Hf$_2$Zr$_2$N$_3$ in R3m, rhombohedral (under biaxial strain of -0.75% in the (10$\bar{1}$0) plane) was studied in GGA-PBE, where its average volume per atom equals 13.5 Å3/atom.
NaYC$_2$O$_6$ in C2, monoclinic (under uniaxial strain of +1.6% in the [100] direction) was studied in GGA-PBE, where its orientationally averaged effective hole mass (harmonic average) equals 3.760 mₑ, its strain energy equals 0.672 meV per atom and its uniaxial stress σ (positive in tension) equals 1.288 GPa.
ordered Sn$_{0.125}$Si$_{0.875}$C in P3m1, trigonal was studied in GFN1-xTB (tight binding), where its electron effective mass equals 0.85 mₑ.
Cs$_2$PbSnBr$_5$Cl in Amm2, orthorhombic was studied in GGA-PBE (remark: doubtful: it includes the strain energy of another functional's geometry), where its enthalpy of formation equals -1.38 eV per atom.